DFT results

HSE12+SOC gives cubic VIr3 (space group Pm-3m) (9 GPa) a N(E) within ~0.2 eV of EF of 0.299 states/eV per atom and an average Fermi velocity of 6.826 10⁵ m/s.
MACE-MPA-0 (machine-learned potential) predicts that tetragonal Ti3Pd5 (space group P4/mmm) (-1.5% (001) biaxial strain) has a lowest optical phonon frequency at Γ (imaginary shown as negative) of 65.33 cm⁻¹.
LDA predicts that ZrPtSTe3 (space group Pm) has a N(E) within ~0.4 eV of EF of 0.281 states/eV per atom.
DD-r2SCANH predicts that CoIr3Sb4S4 (space group R3) has a theoretical energy band gap of 1.54 eV.
MS0 gives half-Heusler TiPtGe (space group F-43m) a mean atomic volume of 17.4 A^3/atom.
r²SCAN gives rhombohedral ordered Cd0.8Hg0.2S0.8Se0.2 (space group R3m) a harmonic average of the effective mass of holes over crystal directions of 0.255 m₀.
HSE gives Hg2SeTe (space group R3m) a mean atomic volume of 32.4 A^3/atom.
BLYP gives SrW2O6 (space group C2/m) (-1% biaxial strain in the (001) plane) a strain energy of 2.410 meV per atom and an average in-plane normal stress (+ tensile, − compressive) of -2.589 GPa.
AM05 predicts that rhombohedral Sc2ZnAl3 (space group R-3m) (+1.5% (0001) biaxial strain) has a theoretical energy band gap of 0.00 eV.
SCAN predicts that cubic NaCdIrH6 (space group F-43m) has a harmonic average of the effective mass of holes over crystal directions of 0.887 m₀.
r²SCAN predicts that FrAu3Se2 (space group C2/m) has a mean atomic volume of 32.3 A^3/atom.
Experiment gives unstrained Mn3Ge (phase not stated) a band gap of 0 eV (a metal, no gap). HSE gives L12 Mn3Ge (+2.4% uniaxial strain parallel to [001]) a theoretical energy band gap of 0.00 eV.